DFT results

According to GGA-PBEsol, Ag3Pt3Si2 in No. 47 (using the Pd3Pt3Si2 cell parameters) has an average distance from each atom to its closest neighbor of 2.648 angstrom and a mean bond length between the Ag site and its 12 nearest neighbours of 2.723 angstrom.